Simulation summary

tetragonal ordered Ge<sub>0.25</sub>Si<sub>0.75</sub> (P-4m2, No. 115), Ge-site Mn, an ordered alloy by r2SCAN meta-GGA (remark: may be far off, from a poor partition) -> Bader charge on Mn for defect charge state q = +1 0.39 e, Bader charge on Mn for defect charge state q = 0 0.44 e, Bader charge on Mn for defect charge state q = -1 0.49 e
bismuth-doped tetragonal ZrO<sub>2</sub> (space group P42/nmc) with Bi on 6.25% of its cation sites and compensating vacancies on 1.56% of its O sites, stress-free, one quasi-random Zr30Bi2O63 cell by r2SCAN+rVV10 -> effective coordination number of Bi 5.9, mean bond distance of Bi to its bonded neighbours 2.298 Å, effective coordination number of Zr 6.6, mean bond distance of Zr to its bonded neighbours 2.150 Å, effective coordination number of O 3.3, mean bond distance of O to its bonded neighbours 2.157 Å
cubic Al2 Y1 (Fd-3m, No. 227), Y monovacancy by r2SCAN + dilute-defect thermodynamics (remark: not checked against measurements) -> effective defect formation energy in the stoichiometric compound at low temperature 1.76 eV
an O vacancy near the interface of SiO2 on Si0.75Ge0.25(001) strained to Si, 0.7 Å into the amorphous SiO2 from interface 2, at a site bonded to 2 Si by HSE06 hybrid DFT (remark: one site in one model; one charge is only metastable; this method missed its lab check) -> (+2/0) charge transition level above the a-SiO<sub>2</sub> VBM 3.35 eV, separation between the amorphous SiO<sub>2</sub> conduction-band edge and the +2/0 trap level, E<sub>C</sub> − E<sub>t</sub> 4.12 eV, +1/0 trap level above the Si<sub>0.75</sub>Ge<sub>0.25</sub> valence band edge -1.74 eV, depth of the (+1/0) level below the Si<sub>0.75</sub>Ge<sub>0.25</sub> conduction band minimum 2.66 eV, (+1/0) charge transition level above the a-SiO<sub>2</sub> VBM 2.60 eV, separation between the amorphous SiO<sub>2</sub> conduction-band edge and the +1/0 trap level, E<sub>C</sub> − E<sub>t</sub> 4.87 eV
dipolar dissociation (DD) channel e⁻ + SnH(OH)₃ → [OH]⁻ + [SnH(OH)₂]⁺ + e⁻ (gas phase) by PBE0-D3(BJ)//ωB97X-D3(BJ) (remark: not checked against measurements) -> E<sub>th</sub> (thermochemical, 0 K) 9.84 eV
α-quartz SiO<sub>2</sub> (P3<sub>2</sub>21, No. 154), defect pair of Si-site P and interstitial H, charge 0 by r2SCAN meta-GGA (remark: such values missed their lab check) -> initial-state O 1s BE shift vs. pristine bulk (one atom, 3.3 Å from defect center) 0.02 eV, initial-state Si 2p BE shift vs. pristine bulk (one atom, 3.3 Å from defect center) 0.03 eV, initial-state O 1s BE shift vs. pristine bulk (one atom, 3.6 Å from defect center) 0.03 eV, initial-state Si 2p BE shift vs. pristine bulk (one atom, 3.6 Å from defect center) 0.07 eV, silicon 2p initial-state core-level shift (CLS) in binding energy with respect to the pristine crystal, for the one atom with the lower value among 2 inequivalent types 3.8 Å from the center of the defect -0.08 eV, Si 2p BE(defective) − BE(pristine), initial state only, single atom, higher-valued of 2 kinds of site at 3.8 Å from the defect centre 0.03 eV
gaseous WCl(OH)⁻, quartet, anion of: chloro(hydroxo)tungsten by ωB97X-D3(BJ) -> ZPE 0.344 eV
pair of neutral Pt and Pb atoms in vacuum, lowest electronic state found, spin-unrestricted by scalar-relativistic r2SCAN -> total spin squared ⟨S²⟩ at an interatomic distance of 0.45 Å 2.01, total spin squared ⟨S²⟩ at an interatomic distance of 0.5 Å 1.00, total spin squared ⟨S²⟩ at an interatomic distance of 0.6 Å 2.01, total spin squared ⟨S²⟩ at an interatomic distance of 0.7 Å 2.01, total spin squared ⟨S²⟩ at an interatomic distance of 0.8 Å 2.01, total spin squared ⟨S²⟩ at an interatomic distance of 0.9 Å 2.01
gas-phase dissociative electron attachment e⁻ + BMe(NH3) → B(NH3) + CH3⁻ by PBE0-D3(BJ)//ωB97X-D3(BJ) (remark: not checked against measurements) -> E<sub>th</sub> (thermochemical, 0 K) 3.74 eV
a-SiC:H with 42 at.% H (modeled as Si<sub>40</sub>C<sub>44</sub>H<sub>60</sub>), reaction Si-CH3 + H2 → Si-H + CH4 of one molecule with one Si-CH3 bond, at one 1.88 Å bond picked for a low transition state and for a low product, with the attacked Si bonded to 2 C and 2 Si, and the leaving C to 3 H and 1 Si at angles of 108°, 109° and 114° to the bond by transition-state theory on r2SCAN+rVV10 (remark: not checked against measurements; the glass is a bond-switching model; other bonds change too; may be several orders of magnitude too high; no tunnelling or back reaction) -> log10 of the first-order rate constant in s⁻¹ at 25 °C for a molecule adjacent to the bond -21.4, base-10 logarithm of the per-bond reaction rate in s⁻¹ under equilibrium with the gas phase (p = 1 bar, T = 25 °C) -37.3
SF6 adsorbed on bare Mo(110), coverage 0.89 per nm², intact by r2SCAN+rVV10 (remark: at best metastable, as a reacted form is lower in r2SCAN+rVV10) -> total Bader charge summed over the adsorbate atoms, net of nuclear charge -0.09 e, ΔΦ<sub>ads</sub> -0.19 eV
adsorbed H<sub>2</sub>S on bare Pt(111), coverage 0.94 per nm², intact by r2SCAN+rVV10 -> E<sub>def</sub>(surface) 0.08 eV, adsorbate preparation energy 0.01 eV, interaction energy between the distorted adsorbate and distorted surface -1.31 eV, nonlocal dispersion contribution to the adsorption energy -0.24 eV, ΔZPE of adsorption 0.08 eV, highest harmonic ν̃ of the adsorbate 2567 cm-1
4H-SiC (P6<sub>3</sub>mc, No. 186), C-site Al, 4H polytype, hexagonal (h) C site, charge +1, 2 unpaired electrons, no free-carrier scattering, 1e20 defects/cm³, averaged over directions by PBEsol (partly with r2SCAN force constants) + T-matrix and Boltzmann transport (remark: the same calculation in r2SCAN missed its lab check on dopants that give free carriers; the defect's scattering is probably a little low; leaves out scattering by the defect's spin or reorientation; from a small supercell, whose images affect the defect strongly; sensitive to a small gap between the defect's levels) -> κ<sub>lat</sub> at 300 K with the defect modeled as a pure force-constant perturbation 147 W/(m K)
tetragonal Al3 Ti1 (I4/mmm, No. 139), interstitial B, most stable site, B next to 5 Al and 1 Ti by r2SCAN meta-GGA -> nearest B–Al separation 2.11 Å, nearest B–Ti separation 2.74 Å, distance from B to the nearest ideal Al lattice site 1.46 Å
amorphous InGaZnO4, In atom (bonded to 5 O; 3.91 Å from the defect) at interstitial H (charge -1; as H on metal; nearest metals Zn at 1.6 Å, In at 2.0 Å, Zn at 2.5 Å, Zn at 2.5 Å and Ga at 3.0 Å) by r2SCAN meta-GGA (remark: such values missed their lab check, which had only other elements; a learned potential made the glass; usually not the lowest form at this charge) -> C_Q (e²qQ/h) of ¹¹⁵In 237 MHz, η<sub>Q</sub> 0.72
one Y atom on suspended single-layer 1H-MoS<sub>2</sub> containing one Mo vacancy by r2SCAN+rVV10 (remark: not checked against measurements; leaving the opening costs more) -> energy barrier for passing through the monolayer from its lowest-energy site 3.47 eV
formation of [WO(C<sub>6</sub>H<sub>4</sub>O<sub>2</sub>)(C<sub>6</sub>H<sub>5</sub>O<sub>2</sub>)(OH)] from [WO(C<sub>6</sub>H<sub>4</sub>O<sub>2</sub>)(OH)<sub>2</sub>(H<sub>2</sub>O)] and C<sub>6</sub>H<sub>6</sub>O<sub>2</sub> in aqueous solution with release of 2 H<sub>2</sub>O, ligand, in any protonation state: catecholate by PBE0-D3(BJ)/SMD//B3LYP-D4 with 12 explicit outer waters (remark: not checked against measurements, and ωB97M-V/SMD's mean absolute error on binding constants is 1.8 log units) -> log10 equilibrium constant (25 °C) 1.5
a-Ga<sub>2</sub>O<sub>3</sub>, Ga atom (bonded to 4 O at 1.82 to 1.91 Å) (the lower in coupling of 2 such), defect-free, quenched sample 2 by r2SCAN with semicore states (remark: such values missed their lab check; a learned potential made the glass) -> quadrupole interaction constant C_Q of the ⁷¹Ga nucleus 13.9 MHz
amorphous oxide with a metal composition of In:Ga:Zn = 3:1:2, O atom (bonded to 3 In and 1 Zn; 2.86 Å from the defect) at interstitial H (charge -1; as H on metal; nearest metals Ga at 1.8 Å, In at 1.8 Å, Zn at 2.9 Å, In at 3.0 Å and In at 3.3 Å) by LAK on r2SCAN geometries (remark: such values missed their lab check; a learned potential made the glass; usually not the lowest form at this charge) -> ¹⁷O QCC (C_Q) 1.42 MHz
freestanding (100)-oriented Hf<sub>0.5</sub>Zr<sub>0.5</sub>O<sub>2</sub> thin film 4 cation layers thick, cut from the ferroelectric orthorhombic Pca2_1 phase, polar axis c, Hf and Zr in alternate planes, bare by r2SCAN+rVV10 (remark: not checked against measurements; it may have no barrier to the lower form; only metastable) -> avg. O bond length (O CN = 2, negative polar face) 2.02 Å, mean QTAIM charge of O coordinated by 2 cations at the negative-polarization surface -1.27 e, avg. O bond length (O CN = 3, negative polar face) 2.09 Å, mean QTAIM charge of O coordinated by 3 cations at the negative-polarization surface -1.31 e, avg. O bond length (O CN = 4, negative polar face) 2.23 Å, mean QTAIM charge of O coordinated by 4 cations at the negative-polarization surface -1.34 e
Si<sub>44</sub>O<sub>66</sub> model of amorphous SiOₓ with x = 1.5, over 5 cells of 110 atoms by PBE0-D3(BJ) on r2SCAN+rVV10 geometries (remark: the glass is a bond-switching model) -> calculated median E<sub>g</sub>(Γ), incl. tail states 4.58 eV
beta-Si<sub>3</sub>N<sub>4</sub>, defect pair of Si-site P and interstitial H, charge -1, spin 1/2, about C1 symmetry, nucleus: N with 2 Si at 1.74 Å and 1 P at 1.76 Å, 1.76 Å from the atom with the most spin by PBEsol on HSE06 geometries (remark: this charge is never the stable one) -> ¹⁴N isotropic hyperfine coupling constant -0.39 MHz, ¹⁴N anisotropic hyperfine constant b (A∥ = a + 2b) 2.54 MHz, ¹⁴N quadrupole coupling constant e²qQ/h -2.61 MHz, net unpaired spin inside the atomic Voronoi polyhedron 0.058 electrons
NiSi<sub>2</sub>(111) surface reaction SiCl<sub>3</sub>N(C(CH<sub>3</sub>)(NCH(CH<sub>3</sub>)<sub>2</sub>))(CH(CH<sub>3</sub>)<sub>2</sub>) → iPr-amd + SiCl<sub>3</sub> (Si termination, all species adsorbed), iPr-amd: N,N'-diisopropylacetamidinate by harmonic transition-state theory on RPBE//rev-vdW-DF2 (remark: the saddle is mainly another motion than the bond's breaking) -> log10 of the backward rate constant in site⁻¹ s⁻¹ at 300 °C and unit coverages -9.5, log10 of the reactive sticking probability at 300 °C -29.2
gaseous Mo(NtBu)(NH2)2, name: diamido(tert-butylimido)molybdenum by B2GP-PLYP-D3(BJ)//ωB97X-D3(BJ) (remark: a ground state's spin is unsure) -> electronic energy difference (triplet minus singlet) 0.16 eV
hexafluoroacetylacetone (enol) adsorbed on hydroxylated bixbyite Y2O3(111), with 3.1 bridging OH per nm², coverage 0.52 per nm², intact by rev-vdW-DF2//r2SCAN+rVV10 (remark: not checked against measurements; at best metastable, as a reacted form is lower in r2SCAN+rVV10) -> ΔE<sub>ads</sub> (negative means binding) -2.11 eV
near-surface H diffusion into the Al-terminated Al<sub>3</sub>Ta(110) slab, the most weakly bound atom of an adsorbed layer of 10.0 H atoms/nm² (7 per cell), with the others left on the surface, from its most stable site up to 2.15 Å deep to that 2.15 to 5 Å deep, no tunneling by r2SCAN+rVV10 + harmonic transition-state theory on rescaled rev-vdW-DF2 geometries and vibrations (remark: not checked against measurements; a lower route may have been missed) -> log10 k (k in s⁻¹) at 200 °C 1.8, log10 k (k in s⁻¹) at 300 °C 3.9, log10 k (k in s⁻¹) at 400 °C 5.3
water attack on cluster-modeled SiO<sub>2</sub> (Si(OSiH<sub>3</sub>)<sub>2</sub>(OH)-OSiH<sub>3</sub>) with Si-O bond rupture in aqueous solution, 3 further explicit waters, in pure water, associative path by PBE0-D3(BJ)/SMD//B3LYP-D4 (remark: this method missed its lab check; the change with temperature is unreliable) -> log10 of the Eyring rate constant per bond (s⁻¹) in pure water at 80 °C -0.6, log10 of the Eyring rate constant per bond (s⁻¹) in pure water at 160 °C 0.0
NH<sub>2</sub> on EtCp-precovered Ir(111) (1.9 EtCp/nm²), 1.61 nm² cell by rev-vdW-DF2 -> shortest N–Ir bond length between adsorbate and surface 2.10 Å, length of the N–H bond in the adsorbed state 1.02 Å
bare Ru(0001), reaction C7H5O* + H2O → benzaldehyde + OH* at a full inhibitor layer of benzaldehyde (bound by benzaldehyde → C7H5O* + ½ H2; 2.5 per nm²), 1.57 nm² cell by r2SCAN+rVV10 (remark: this method missed its lab check on layers' densities and losses) -> E<sub>TS</sub> − E(separated reactants) 0.54 eV, adsorbed-product state energy with respect to the isolated reactants -1.08 eV, ΔE<sub>rxn</sub> (separated reactants → separated products) 2.72 eV, E<sub>des</sub> of the gaseous product 3.80 eV
gaseous MgCl(OEt), name: chloro(ethoxo)magnesium by ωB97M-V//ωB97X-D3(BJ) (remark: not checked against measurements) -> vertical ionization energy 9.77 eV, ionization energy (adiabatic) 9.24 eV, vertical electron affinity (VEA) 0.12 eV, AEA 0.60 eV, anion VDE 1.48 eV
F-atom loss on electron ionization of gaseous RuHF (products: RuH⁺ + F + 2 e⁻) by B2GP-PLYP-D3(BJ)//ωB97X-D3(BJ) (remark: not checked against measurements; a ground state's spin is unsure) -> E<sub>th</sub> (thermochemical, 0 K) 12.56 eV
reaction Hf(HN(CH3)2)(N(CH3)2)(NH)* → Hf(N(CH3)2)(NH)* + HN(CH3)2* on Hf/N-terminated HfN(100) by r2SCAN+rVV10//rev-vdW-DF2 (remark: the same calculation in rev-vdW-DF2 missed its lab check; the program warned about an electronic state) -> forward barrier E<sub>a</sub>,fwd, referenced to the adsorbed reactant 0.86 eV